Computed values

[DFT (r2SCAN)] silver zinc gallium selenide AgZnGaSe₃ (space group #8): average volume per atom = 24.2 Å³ per atom
[HISS] ordered Mg₀.₈Zn₀.₂In (space group #2), Mgᵢ× defect, simulation box of 30 atoms (remark: doubtful: a label or description may not fit the structure that was computed): average DOS within approximately ±0.4 eV of the Fermi level = 0.316 states/eV per atom
[r2SCAN+SOC] Sr-Mg-Au-Ga compound Sr₃Mg₂Au₄Ga₂ (space group #164), V_{Sr}× defect (next to 6 Au, 3 Ga and 3 Mg), simulation box of 44 atoms: average DOS within approximately ±0.4 eV of the Fermi level = 0.464 states/eV per atom
[r2SCAN+D3(BJ)] GaAl2PAs2 (space group Immm), (001) surface, 17.0 Å film: work function φ = 4.76 eV